{"formula": "ZrIr₂Zn", "sg": "Fm3̄m", "case": "neutral Zn antisite on the Ir site (Zn_Ir), relative to the pure elements, supercell of 32 atoms", "xc": "DFT-HSE06", "remark": "doubtful: it includes the strain energy of another functional's geometry", "formation energy [eV]": 1.62}
{"formula": "LaPtCu₄", "sg": "F4̄3m", "case": "neutral Cu vacancy defect (Vac_Cu), relative to the pure elements, supercell of 24 atoms", "xc": "DFT-HSE06", "remark": "doubtful: it includes the strain energy of another functional's geometry", "formation energy [eV]": 0.56}
{"formula": "Sc₂InAl₃N₆", "sg": "P3̄m1", "case": "neutral interstitial N (Nᵢ), relative to the pure elements, supercell of 48 atoms", "xc": "optPBE-vdW", "remark": "doubtful: it includes the strain energy of another functional's geometry", "formation energy [eV]": 4.34}
{"formula": "Nb₂VW", "sg": "P4/mmm", "case": "neutral vanadium antisite on the Nb site, relative to the pure elements, supercell of 32 atoms", "xc": "DFT-PBEsol", "remark": "not the ground state; doubtful", "formation energy [eV]": 0.16}
{"formula": "MgLaRu₂Ge₂", "sg": "P4mm", "case": "neutral Ge antisite on the Mg site (Ge_Mg), relative to the pure elements, supercell of 24 atoms", "xc": "MS1", "remark": "doubtful: it includes the strain energy of another functional's geometry", "formation energy [eV]": 0.83}
{"formula": "Mg₇Sc", "sg": "I4/mmm", "case": "neutral Sc vacancy defect (Vac_Sc), Mg-rich environment, 72 atoms per supercell", "xc": "PET-MAD-S 1.6 (machine-learned potential)", "formation energy [eV]": 1.09}
{"formula": "W2S3Se", "sg": "Pc", "case": "neutral S-on-W antisite (next to 4 S and 2 Se), 48-atom cell, from the pure elements", "xc": "r²SCAN+D3(BJ)-ATM", "formation energy [eV]": 5.76}
{"formula": "MgZr₉In₂", "sg": "P4/mmm", "case": "neutral interstitial H atom (Hᵢ), relative to the pure elements, supercell of 24 atoms", "xc": "SOGGA11", "remark": "doubtful: it includes the strain energy of another functional's geometry", "formation energy [eV]": -0.62}
{"formula": "MgZn₂O₃", "sg": "P3̄m1", "case": "neutral Mg vacancy defect (Vac_Mg), relative to the pure elements, supercell of 48 atoms", "xc": "DFT-r2SCAN", "formation energy [eV]": 8.10}
{"formula": "ordered Si₀.₂₅Ge₀.₇₅C", "sg": "Cm", "case": "neutral C vacancy defect (Vac_C) (site 4 of 4), relative to the pure elements, supercell of 32 atoms", "xc": "PET-OMat-S (machine-learned potential)", "formation energy [eV]": 2.22}
{"formula": "Ca₂Ir₂InSn₃", "sg": "Cm", "case": "neutral interstitial Sn (Snᵢ), relative to the pure elements, supercell of 32 atoms", "xc": "DFT-r2SCAN", "formation energy [eV]": 2.87}
{"formula": "Ta3VN4", "sg": "P-6m2", "case": "neutral V-on-Ta antisite (site 2 of 2), 32-atom cell, from the pure elements", "xc": "PET-OMat-S (machine-learned potential)", "formation energy [eV]": -0.01}
{"formula": "silver tetraiodomercurate", "sg": "I4̄", "case": "neutral Hg vacancy defect (Vac_Hg), relative to the pure elements, supercell of 35 atoms", "xc": "TM", "remark": "doubtful: it includes the strain energy of another functional's geometry", "formation energy [eV]": 1.88}
{"formula": "RbFeS2O8", "sg": "P-3", "case": "neutral Fe-on-S antisite, 36-atom cell, from the pure elements", "xc": "DFT-r2SCAN", "remark": "not the ground state; doubtful", "formation energy [eV]": 3.21}
{"formula": "CrIr₅", "sg": "Amm2", "case": "neutral Ir vacancy defect (Vac_Ir) (site 2 of 5), Cr-rich environment, 36 atoms per supercell", "xc": "DFT-HSE06", "remark": "doubtful: it includes the strain energy of another functional's geometry", "formation energy [eV]": 2.19}
{"formula": "CaGeN", "sg": "P4/nmm", "case": "neutral Ca vacancy defect (Vac_Ca), relative to the pure elements, supercell of 24 atoms", "xc": "DFT-HSE06", "remark": "doubtful: it includes the strain energy of another functional's geometry", "formation energy [eV]": 3.93}
{"formula": "GaAlPSb", "sg": "P4̄m2", "case": "neutral P antisite on the Ga site (P_Ga), relative to the pure elements, supercell of 32 atoms", "xc": "DFT-PBEsol", "formation energy [eV]": 1.89}
{"formula": "In2GaSe2S", "sg": "P3m1", "case": "neutral S-on-Ga antisite (site 1 of 2), 36-atom cell, from the pure elements", "xc": "rVV10", "formation energy [eV]": 2.05}
{"formula": "In₃Ga₃P₄As₂", "sg": "Pmm2", "case": "neutral In vacancy defect (Vac_In) (next to 2 As and 2 P), relative to the pure elements, supercell of 24 atoms", "xc": "N12", "remark": "doubtful: it includes the strain energy of another functional's geometry", "formation energy [eV]": 2.49}
{"formula": "Rb₂TcF₆", "sg": "P3̄m1", "case": "neutral interstitial F (Fᵢ), relative to the pure elements, supercell of 27 atoms", "xc": "N12", "remark": "doubtful: it includes the strain energy of another functional's geometry", "formation energy [eV]": -1.86}
{"formula": "In2Sb2SeTe5", "sg": "Cm", "case": "neutral Te vacancy (site 3 of 5), 30-atom cell, from the pure elements", "xc": "SOGGA", "remark": "doubtful: it includes the strain energy of another functional's geometry", "formation energy [eV]": 1.51}
{"formula": "NbPd₁₄Zn", "sg": "P4/mmm", "case": "neutral Pd vacancy defect (Vac_Pd) (site 4 of 5), relative to the pure elements, supercell of 32 atoms", "xc": "DFT-r2SCAN", "formation energy [eV]": 1.23}
{"formula": "Mg₃AuZn₈", "sg": "Cm", "case": "neutral Mg vacancy defect (Vac_Mg) (next to 3 Au, 1 Mg and 12 Zn), relative to the pure elements, supercell of 36 atoms", "xc": "r²SCAN+SOC", "remark": "doubtful: it includes the strain energy of another functional's geometry", "formation energy [eV]": 1.15}
{"formula": "Pt₂Ni₂Cu₂Al₉", "sg": "P3̄m1", "case": "neutral Al vacancy defect (Vac_Al) (next to 6 Al, 4 Cu and 1 Pt), relative to the pure elements, supercell of 45 atoms", "xc": "r²SCAN+rVV10", "formation energy [eV]": 1.71}